Simulation summary

- Sr2CaP4(0 1 0) surface [#43], thickness t = 4.3 Å: SCAN electron affinity (EA) 1.63 eV
- RuNi6Zn [#123], neutral H interstitial, 32-atom supercell, elemental reference states: PBEsol (remark: doubtful: the cells may be in different spin or electronic states, so their differences needn't come from the stated change) E_f -0.23 eV